Compound & Space group & System & Theory & Na vacancy migration barrier along the lowest-energy path (machine-learning potential) [eV] \\
\hline
Na$_{6}$MgCl$_{8}$ & Fm$\bar{3}$m & ion: Na, by: vacancy, directions: 1 & a learned potential (on structures that it relaxed and DFT didn't) & 0.42 \\
Na3ScBr6 & P-31c & ion: Na, by: vacancy, directions: 1 & a learned potential (on structures that it relaxed and DFT didn't) & 0.39 \\